{"compound": "HCl* on Al-terminated Al3Ti(110)", "method": "rev-vdW-DF2", "intramolecular Cl–H bond length of the adsorbed species [Å]": 1.32}